Calculated properties

thermal ALD of NbSi2 on Si-terminated NbSi2(10-12) from NbF5, then SiH3N(CH3)2, doses: 10 Pa for 2 s then 100 Pa for 10 s, with 5 s purges by a mean-field microkinetic model on optB88-vdW//rev-vdW-DF2 (worse than guessing on published processes) (remark: this model missed its lab check; some by-products' volatility is assumed; saturation is unsure, as dense layers rebuild the surface; no growth of NbSi2, with solid C favoured; that may be false, as this functional puts deposition too far uphill) → net Nb growth per cycle (100 °C) 0.00 atoms/nm², net Si growth per cycle (100 °C) 0.00 atoms/nm²